| crystal | space group | system | method | remark | result |
|---|---|---|---|---|---|
| zinc-blende GaAs | F-43m, cubic | C-Ga pair ($\mathrm{C_{As}}$–$\mathrm{Ga_{As}}$), charge +1, Cs symmetry, local vibrational mode: the highest of 3 | r²SCAN | the structure may be metastable in r2SCAN; the ground state's spin is unsure | kinetic energy distribution (KED) fraction for the C atom in the defect 0.93; fraction of the mode's kinetic energy on a Ga atom 2.02 Å from the defect's C atom 0.04; tilt of the defect C atom's oscillation direction away from ⟨100⟩ 27 ° |
| hydroxylated α-Al2O3(0001), with 15.3 bridging OH per nm² | - | Al atom (in a molecule with no bond to the surface; bonded to 3 C) of intact adsorbed Al2Me6, coverage 0.73 per nm² | HSE06 ΔSCF on r2SCAN+rVV10 geometries | its lab check passed, but had no case like this; partly dissociated, with a bond stretched by over 18%; its calibration, in a metal, may not carry over | Al 2p3/2 core ionization energy (relative to the vacuum level of the surface with no adsorbate, calibrated using one experimental peak) 76.79 eV |
| amorphous Ga-Zn oxide (Ga:Zn = 1:1) | - | Ga atom (bonded to 4 O at 1.81 to 1.89 Å) (the lower in coupling of 2 such), defect-free, quenched sample 5 | r²SCAN | such values missed their lab check; a learned potential made the glass | gallium-71 quadrupolar coupling C_Q -14.6 MHz; η (EFG) 0.82 |
| amorphous In-Zn mixed oxide with a molar In-to-Zn ratio of 1:2 | - | Zn atom (with a share of the trapped electrons; neighbours O at 1.99, 2.00 and 2.44 Å; nearest metal Zn at 2.41 Å; 1.46 Å from the defect) at an O vacancy with one H 2.9 Å away (charge -1; as H on metal; the missing O was bonded to 1 In and 3 Zn; the metals nearest to the vacant site are Zn at 1.5 Å, Zn at 1.6 Å, Zn at 1.9 Å, In at 2.7 Å and In at 2.9 Å) | HSE06 ΔSCF on r2SCAN geometries | not checked against measurements; a learned potential made the glass; metals trap two of the electrons, and in HSE06 such forms are almost never as stable as charge +1; without the cell's charged background, about 0.2 eV higher per unit of positive charge | zinc 2p core-level binding energy minus its mean value in the film without defects 0.77 eV |
| cyclo-CCH$_{2}$CH$_{2}$CHCHCH$_{2}$CH$_{2}$CH adsorption structure on Rh(100) | - | - | RPBE//rev-vdW-DF2 | the same calculation in rev-vdW-DF2 missed its lab check | ΔE$_{form}$ (ref. CH$_{4}$(g) and H$_{2}$(g)) 9.19 eV |
| Y$_{2}$O$_{3}$ (amorphous) | - | one Ar atom | r2SCAN+rVV10 | not checked against measurements; a learned potential made the glass | dissolution energy at the most favourable site (referenced to the free gas, negative for binding, 5-cell median) 1.09 eV; median solution energy over 5 cells with zero-point correction (most favourable site in each, relative to the free gas, negative if bound) 1.12 eV |
| gas-phase reaction of W(CO)$_{5}$ with HF giving the oxidative-addition product WHF(CO)$_{5}$ | - | - | transition-state theory with Eckart tunneling on PBE0-D3(BJ)//ωB97X-D3(BJ) | the same calculation in ωB97M-V missed its lab check on rates; may be far slower at low pressure | log₁₀[k$_{∞}$(100 °C)/(cm³ molec⁻¹ s⁻¹)] -21.1; log₁₀[k$_{∞}$(200 °C)/(cm³ molec⁻¹ s⁻¹)] -19.3; log₁₀[k$_{∞}$(300 °C)/(cm³ molec⁻¹ s⁻¹)] -18.1; log₁₀[k$_{∞}$(400 °C)/(cm³ molec⁻¹ s⁻¹)] -17.2 |
| amorphous In-Zn mixed oxide with a molar In-to-Zn ratio of 1:1 | - | O atom (bonded to 3 In and 1 Zn at 2.11 to 2.26 Å), quenched sample no. 7, free of defects | HSE06 on r2SCAN geometries | such values missed their lab check; a learned potential made the glass | ¹⁷O quadrupole coupling C_Q (eQV_zz/h) 2.94 MHz |
| gas-phase reaction Fe(CO)$_{3}$(tetrahydrofuran) + e⁻ → Fe(CO)$_{3}$⁻ + tetrahydrofuran⁺ + e⁻ | - | thf: tetrahydrofuran | B2GP-PLYP-D3(BJ)//ωB97X-D3(BJ) | not checked against measurements; spin-contaminated; a ground state's spin is unsure | thermochemical threshold at 0 K 8.47 eV |
| bare Si(100), with buckled dimers (p(2×2)) | - | one impact of a neutral 25 eV Ar atom, incident at 30° from the normal, on a line that passes 0.69 Å from Si at the top and 1.27 Å from Si 1.4 Å below the top, slab at 0 K, depths below the host's highest atom, negative above it | r2SCAN molecular dynamics | one trajectory, not a mean | kinetic energy of the target slab 51.6 fs into the simulation 12.07 eV; kinetic energy of the target slab 80.2 fs into the simulation 11.34 eV; kinetic energy of the target slab 143.5 fs into the simulation 6.13 eV; kinetic energy of the target slab 212.5 fs into the simulation 6.29 eV; kinetic energy of the target slab 260.5 fs into the simulation 6.58 eV; kinetic energy of the target slab 302.5 fs into the simulation 7.32 eV |
| SiI$_{2}$(ads) → SiI(ads) + I(ads) on tetragonal MoSi$_{2}$(110) (Mo/Si termination) | - | - | rev-vdW-DF2 | not checked against measurements | ΔE of reaction with adsorbates at infinite separation -0.23 eV |
| SiCl4 adsorbed on Co/Si-terminated CoSi(100) precovered with 1.9 (EtCp) per nm² | - | 1.56 nm² cell | rev-vdW-DF2 | - | q$_{Bader}$(ads) -0.06 e; change in surface work function after adsorption -0.08 eV; maximum harmonic vibrational wavenumber of the adsorbate 588 1/cm |
| decomposition of adsorbed CH$_{3}$CH to adsorbed CH$_{3}$ and adsorbed CH on Si/Ti-terminated Ti$_{5}$Si$_{3}$(0001) | - | - | r2SCAN+rVV10//rev-vdW-DF2 | the same calculation in rev-vdW-DF2 missed its lab check; run without spin, with rev-vdW-DF2's change with spin added; the program warned about an electronic state | activation energy from the adsorbed reactant 1.21 eV |
| amorphous In-Ga mixed oxide with a molar In-to-Ga ratio of 2:1 | - | In atom (bonded to 5 O; 3.40 Å from the defect) at an O vacancy holding one H (charge +1; as H on metal; the missing O was bonded to 2 In and 1 Ga; nearest metals Ga at 2.0 Å, In at 2.1 Å, In at 2.2 Å, In at 3.4 Å and In at 3.6 Å) | HSE06 on r2SCAN geometries | such values missed their lab check, which had only other elements; a learned potential made the glass; includes a lasting rearrangement of the glass | ¹¹⁵In quadrupolar coupling constant C_Q 299 MHz |
| reaction of adsorbed WF$_{6}$ with adsorbed AlH$_{2}$ to form adsorbed WF$_{5}$ and AlH$_{2}$F on W(110) | - | - | r2SCAN+rVV10//rev-vdW-DF2 | the same calculation in rev-vdW-DF2 missed its lab check; an adsorbed state has a lower form, perhaps behind a barrier; the path may rise further; only an estimate, as no saddle converged | E$_{act}$ vs. separately adsorbed reactants 1.40 eV |
| amorphous SiO$_{2}$ with a surface OH density of 4.1 nm⁻² | - | band of the symmetric C-H stretch of CH3 bonded to Si (2 modes per cell) at the reacting site after the step O-H* + SiMe3(NEt2) → O-SiMe2(NEt2)* + CH4, 1.5 nm² surface cell | PBEsol | one small patch, and a learned potential made the glass; the product may have lower forms | avg. bond length (stretching bonds) 1.103 Å |
| Ge dangling bond bonded to two Si atoms and one Ge atom near the interface between SiO$_{2}$ and fully relaxed Si$_{0.5}$Ge$_{0.5}$(001) | - | 1.4 Å into the Si0.5Ge0.5 from interface 1, total charge 0, reaction: Ge-F + H2O → Ge-OH + HF | RPBE | one path at one site in one model; not checked against measurements | forward activation energy 0.90 eV; E$_{TS}$ − E$_{FS}$ 0.66 eV; total-energy change from initial to final state 0.25 eV |
| (001)-oriented ferroelectric BaTiO$_{3}$ film (P4mm) sandwiched between short-circuited VN(001) electrodes | - | 16 cation planes thick, ending in TiO2 below and BaO above, rock-salt VN strained to fit the film, abrupt single-domain model, polarized away from the top interface | RPBE on r2SCAN+rVV10 geometries | the same calculation in HSE06 missed its lab check; carriers spilled into the film in r2SCAN+rVV10, so barriers and fields reflect a pinned band edge, not the interface | electron barrier Φ$_{e}$ at the interface with negative bound polarization charge -0.41 eV; electron SBH at the interface on the head side of the polarization vector -0.09 eV; hole barrier height for polarization directed away from the interface 2.33 eV; p-type SBH (polarization into the interface) 2.01 eV |
| Pca21 Y:HfO$_{2}$ (6.25% Y on the cation sublattice, 1.56% compensating V_O on the O sublattice, dopants filling adjacent (001) cation planes in sequence) | - | zero stress, Hf$_{30}$Y$_{2}$O$_{63}$ supercell, homogeneous polarization switching via the tetragonal phase | PBEsol | not checked against measurements | ferroelectric switching barrier 65.5 meV per formula unit; E$_{reversed}$ − E$_{initial}$ (dopants fixed in place) 15.5 meV per formula unit |
| Si-Ge bond oxidation in an aqueous medium with H$_{2}$SO$_{5}$ as the oxidizing agent (SiGe represented by a Si(GeH$_{3}$)$_{2}$(OH)-GeH$_{3}$ cluster) | - | 3 more explicit waters, c(etchant) = 1 mol/L, etchant preassembled, oxidation in multiple steps | r2SCAN-D4/SMD//B3LYP-D4 | this method missed its lab check; in ωB97M-V/SMD it lies below a neighboring minimum, so is no barrier from that side | G(TS1) − ΣG(isolated reactants) at 25 °C (Si–O bond formation and 2 H transfers) 64.9 kJ mol⁻¹ |
| amorphous In-Ga-Zn oxide (In:Ga:Zn = 5:1:3) | - | O atom (bonded to 1 In and 2 Ga; 3.12 Å from the defect) at an O vacancy with one H 2.4 Å away (charge -1; as H on metal; the missing O was bonded to 2 In, 1 Ga and 1 Zn; the metals nearest to the vacant site are In at 1.5 Å, In at 1.8 Å, Zn at 2.6 Å, Ga at 2.9 Å and Zn at 3.7 Å) | LAK on r2SCAN geometries | such values missed their lab check; a learned potential made the glass; it may ionize in a larger cell; metals trap two of the electrons, and in HSE06 such forms are almost never as stable as charge +1 | ¹⁷O quadrupole coupling C_Q (eQV_zz/h) 4.94 MHz |
| gas-phase ion-pair formation e⁻ + MnCp(CO)(PF3) → Mn(CO)(PF3)⁺ + Cp⁻ + e⁻ | - | - | r2SCAN-D4//ωB97X-D3(BJ) | not checked against measurements; a ground state's spin is unsure | thermochemical threshold at 0 K 9.00 eV |
| Lu–Pb pair (neutral atoms, isolated) | - | lowest state found, E(AB) − E(A) − E(B) | scalar-relativistic PBE0 | not checked against measurements; lacks spin-orbit coupling, which matters here | potential energy of interaction with the atoms 2 Å apart 4.831 eV; potential energy of interaction with the atoms 2.2 Å apart 0.995 eV; potential energy of interaction with the atoms 2.4 Å apart -0.834 eV; potential energy of interaction with the atoms 2.6 Å apart -1.699 eV |
| the gas-phase oxidative addition MoCl4 + H2S → MoH(SH)Cl4 | - | - | transition-state theory with Eckart tunneling on CCSD(T)//ωB97X-D3(BJ) | the same calculation in ωB97M-V missed its lab check on rates; needs a change of spin, so may be far slower; another path, which needs no crossing of spins, may set the rate; may be far slower at low pressure; its basis overbinds saddles with such heavy atoms, so the barrier is probably too low | base-10 logarithm of the bimolecular rate constant in cm³ molecule⁻¹ s⁻¹ for the singlet path at 100 °C in the high-pressure limit -28.6; base-10 logarithm of the bimolecular rate constant in cm³ molecule⁻¹ s⁻¹ for the singlet path at 200 °C in the high-pressure limit -25.4; base-10 logarithm of the bimolecular rate constant in cm³ molecule⁻¹ s⁻¹ for the singlet path at 300 °C in the high-pressure limit -23.4; base-10 logarithm of the bimolecular rate constant in cm³ molecule⁻¹ s⁻¹ for the singlet path at 400 °C in the high-pressure limit -21.9 |
| TiN(111) with a complete NH monolayer at the would-be N positions | - | I atom (no bond to the surface; accepting 3 H bonds from N; one of 2 alike) of reacted SiH2I2 (split into SiH2 (on N) and 2 × I (with no bond to the surface)), adsorption density 1.08 nm⁻² | r2SCAN ΔSCF on r2SCAN+rVV10 geometries | not checked against measurements; an idealized termination; other products may be lower | I 3d5/2 BE shift, initial-state part (adsorbate-free surface WF added, reference: I bonded to Si in gas-phase SiH$_{2}$I$_{2}$) -4.29 eV |
| N$_{2}$O* dissociation to N$_{2}$* and O* on the Mo(110) surface with 2.3 preadsorbed EtCp ligands per nm² | - | supercell area of 1.75 nm² | harmonic transition-state theory on RPBE//rev-vdW-DF2 | - | log10 of the reverse rate constant in s⁻¹ at 300 °C, per site at unit coverages -9.1; base-10 logarithm of the reaction probability per incident gas molecule at 300 °C, if not blocked by the layer 0.0 |
| zinc-blende BN | - | Si-Si pair ($\mathrm{Si_{B}}$–$\mathrm{Si_{B}}$), charge +1, spin 1/2, about C2v symmetry, nucleus: Si with 4 N at 1.70 to 1.73 Å, part of the defect and with the most spin, mean of 2 alike | HSE06 | - | spin-up minus spin-down electron count in the atom's Voronoi cell 0.215 electrons; s-projected spin magnetization within the atom's PAW sphere 0.008 electrons; p-orbital spin population in the atom's PAW sphere 0.059 electrons; d contribution to the site's PAW-sphere spin magnetisation 0.051 electrons |
| Cl at the coincidence interface of Cu(111) with O-terminated α-Al2O3(0001) | - | substituting for Cu 2.2 Å from the interface plane, one solute atom per 0.72 nm², matched at 13:4 surface cells, rotated by 13.9°, Al2O3 strained by -4.2% and -4.2% | r²SCAN | not checked against measurements; an idealized interface, with no sites tried inside the Al2O3; the host has moments that may be an artifact | E$_{seg}$ vs. substitutional solute in bulk Cu (E$_{seg}$ < 0: segregation favored) -0.45 eV |
| beta-Ga$_{2}$O$_{3}$ | - | Ga-site Mo ($\mathrm{Mo_{Ga}}$), Ga site with 6 O ligands, mean bond length 2.00 Å, net spin moment 0 μB when the charge is +3 and 1 μB when it is +2, metastable geometry at charge +3 | r2SCAN + one-dimensional multiphonon theory with HSE06 coupling | other routes probably dominate; depends on where the coupling is taken; such values missed their lab check badly, and real capture can be far faster | σ$_{n}$(T = 300 K) for direct multiphonon capture of an electron at a defect of charge +3 2.3e-20 cm² |
| hydroxylated wurtzite ZnO(0001), with 5.6 bridging OH per nm² | - | reaction O-H* + SnCl4 → O-SnCl3* + HCl (first ligand exchange), 1.08 nm² cell | r2SCAN+rVV10 | other bonds change too; the polar slab has an unscreened field | length of the newly formed Sn–O bond in the product 1.93 Å |
| amorphous AlOF | - | ligand transfer F* + Si(CH3)4 → CH3* + SiF(CH3)3, which hands CH3 to a top Al atom (originally bonded to 4 F and 2 O), 1.39 nm² cell | r2SCAN+rVV10 | one site of one small amorphous model; the ligand ends on another atom; the starting site has a lower form | carbon-aluminum distance in the product between the atoms that were meant to bond 2.87 Å |
| Sc-doped polar orthorhombic HfO$_{2}$ (Pca2₁) with Sc on 6.25% of cation sites and charge-compensating vacancies on 1.56% of O sites | - | (001) film, biaxial strain ε = -2%, one Hf$_{30}$Sc$_{2}$O$_{63}$ quasirandom cell, lowest-lying unconstrained +P to −P path found, 32 f.u. | r²SCAN | not checked against measurements; the path passes a structure below both polar states | ferroelectric switching barrier 28.8 meV per formula unit |